r²SCAN run on Sb on Ti's site in amorphous TiSi, mean over sites (remark: not checked against measurements; a learned potential made the glass; only 2 sites gave a value; sites were chosen for an easy hop of the host's atom) finished: barrier to jump into a neighbouring Ti vacancy = 0.57 eV